MS-PBEl predicts that PtGaGe (space group F-43m) has a N(E) within ~0.4 eV of EF of 0.307 states/eV per atom.
r2SCAN meta-GGA gives Hf4VMo3Ga4 (space group I-42m) a N(E) within ~0.4 eV of EF of 0.542 states/eV per atom and a ΔH_mix relative to HfVGa (P4/nmm) and HfMoGa (P4/nmm) of -17.08 meV atom⁻¹.
HISS+SOC gives Mg2La2Ag2Si3Ge (space group C2) a N(E) within ~0.4 eV of EF of 0.310 states/eV per atom and a ΔH_mix relative to MgLaAgSi2 (I-4m2) and MgLaAgGe2 (I-4m2) of 1.530 meV atom⁻¹.
BLYP gives FeIr4 (space group I4/m) (remark: not the ground state) a N(E) within ~0.4 eV of EF of 1.055 states/eV per atom, a spin polarization near EF of -1.06 % and a highest spin moment of any atom of 2.909 Bohr magnetons.
r²SCAN-L gives InSb (space group Cmcm) (+3.6% biaxial strain in the (010) plane, other dimensions held) a N(E) within ~0.4 eV of EF of 0.449 states/eV per atom, an elastic strain energy of 15.66 meV atom⁻¹ and a half-trace of the in-plane stress tensor (compression negative) of 2.407 GPa.
r2SCAN meta-GGA gives B6Si (space group R-3m) a N(E) within ~0.4 eV of EF of 0.098 states/eV per atom and a maximum zone-centre phonon frequency ω_max of the modelled cell of 984.6 cm^-1.
HSE06 hybrid DFT gives Ti4Si3C (space group Pm-3m) a N(E) within ~0.4 eV of EF of 0.177 states/eV per atom, an arithmetic mean of the Voigt and Reuss shear moduli of 64.75 GPa, a modulus of elasticity (Hill average) of 168.9 GPa, a maximum zone-centre phonon frequency ω_max of the modelled cell of 479.9 cm^-1, a Poisson's ratio νH in the Hill approximation of 0.304 and an isotropic aggregate VP of 7.516 km s⁻¹.
r2SCAN meta-GGA predicts that ordered ScTe0.5Se1.5 (space group Cm) has a N(E) within ~0.4 eV of EF of 0.260 states/eV per atom, a maximum zone-centre phonon frequency ω_max of the modelled cell of 262.8 cm^-1 and a ΔH_mix relative to ScTe2 (Immm) and ScSe2 (Immm) of -20.58 meV atom⁻¹.
SCAN+rVV10 predicts that Fe6Al3VSi2 (space group Cmmm) has a N(E) within ~0.4 eV of EF of 0.676 states/eV per atom.
vdW-DF-C09 gives YZr4O9 (space group P1) a N(E) within ~0.4 eV of EF of 0.308 states/eV per atom.
HLE17 predicts that NaAg2PoF (space group P4/mmm) has a N(E) within ~0.4 eV of EF of 0.056 states/eV per atom.
r2SCAN meta-GGA predicts that Cu3AuAg8 (space group C2/m) has a N(E) within ~0.4 eV of EF of 0.252 states/eV per atom and a maximum zone-centre phonon frequency ω_max of the modelled cell of 187.0 cm^-1.
HSE06 hybrid DFT predicts that ZrNbGe (space group P4/nmm) has a N(E) within ~0.4 eV of EF of 0.332 states/eV per atom and a maximum zone-centre phonon frequency ω_max of the modelled cell of 294.7 cm^-1.
HSE06 hybrid DFT predicts that L10 IrMn (space group P4/mmm) (+0.75% uniaxial strain along [001]) has a N(E) within ~0.4 eV of EF of 0.773 states/eV per atom, a highest spin moment of any atom of 4.200 Bohr magnetons, an elastic strain energy of 0.270 meV atom⁻¹ and a σ (uniaxial, tension positive) of 0.888 GPa.
DFT-LDA predicts that MnFeAuC (space group P2/m) has a N(E) within ~0.4 eV of EF of 0.698 states/eV per atom, a spin polarization near EF of -41.45 % and a highest spin moment of any atom of 2.330 Bohr magnetons.
HISS gives AgInSn (space group Ima2) a N(E) within ~0.4 eV of EF of 0.334 states/eV per atom and a ΔH_mix relative to AgIn2 (I4/mcm) and AgSn2 (I4/mcm) of -18.12 meV atom⁻¹.
DFT-LDA gives Hf4In (space group Immm) a N(E) within ~0.4 eV of EF of 1.061 states/eV per atom.
HSE06+D3(BJ) predicts that Zr2Pt2S2Te5Se (space group Cm) has a N(E) within ~0.4 eV of EF of 0.181 states/eV per atom.
HSE06 hybrid DFT predicts that YSi (space group P21/m) has a N(E) within ~0.4 eV of EF of 0.417 states/eV per atom.
MN15-L predicts that Nb4Ni4SiGe3 (space group I4mm) has a N(E) within ~0.4 eV of EF of 0.699 states/eV per atom.
TPSS gives HfZr4VN6 (space group P3m1) (remark: not the ground state; doubtful) a N(E) within ~0.4 eV of EF of 0.455 states/eV per atom.
r²SCAN+rVV10 predicts that SrCa3P2 (space group R-3m) has a N(E) within ~0.4 eV of EF of 0.458 states/eV per atom and a ΔH_mix relative to Sr2P (R-3m) and Ca2P (R-3m) of 2.230 meV atom⁻¹.
r²SCAN+D3(BJ) predicts that W3SnS7Se (space group P3m1) has a N(E) within ~0.4 eV of EF of 0.048 states/eV per atom.
r²SCAN-L predicts that LaFeSi3 (space group Fmm2) has a N(E) within ~0.4 eV of EF of 0.495 states/eV per atom.
r²SCAN+SOC predicts that Ba3Mg3Pd3ZnCd2 (space group Cm) has a N(E) within ~0.4 eV of EF of 0.536 states/eV per atom.
DFT-LDA predicts that IrB2 (space group Pmmn) has a N(E) within ~0.4 eV of EF of 0.267 states/eV per atom.
SOGGA predicts that WAlSe2S2 (space group Cmmm) has a N(E) within ~0.4 eV of EF of 0.549 states/eV per atom and a maximum zone-centre phonon frequency ω_max of the modelled cell of 432.1 cm^-1.
HSE06 hybrid DFT gives Rh2CuSi (space group Immm) a N(E) within ~0.4 eV of EF of 0.264 states/eV per atom.
GGA-PBEsol predicts that BaTaO3 (space group Pm-3m) has a N(E) within ~0.4 eV of EF of 0.229 states/eV per atom.
AM05 predicts that ZrTi3Mo6Cr2 (space group R3m) has a N(E) within ~0.4 eV of EF of 0.706 states/eV per atom.
r2SCAN meta-GGA predicts that ordered Ta0.5Nb0.5Au5 (space group C2/m) has a N(E) within ~0.4 eV of EF of 0.648 states/eV per atom, a maximum zone-centre phonon frequency ω_max of the modelled cell of 165.3 cm^-1 and a ΔH_mix relative to NbAu5 (Cmmm) and TaAu5 (Cmmm) of -0.880 meV atom⁻¹.
r2SCAN meta-GGA predicts that ScVF6 (space group Fm-3m) (remark: doubtful: the run may have ended in a false, metastable or unconverged electronic or spin state) has a N(E) within ~0.4 eV of EF of 0.499 states/eV per atom and a maximum zone-centre phonon frequency ω_max of the modelled cell of 583.0 cm^-1.